According to DFT (PBEsol), BaSr3S2H4 (space group Cm) has a formation energy per atom of -1.18 eV/atom.